First-principles data

With r²SCAN+rVV10 with HSE06 band edges, we obtain for monolayer WSeTe stacked on monolayer PtTeS (remark: unreliable, as it has next to no gap) a conduction band discontinuity ΔEc (positive if higher in WSeTe) of 1.57 eV.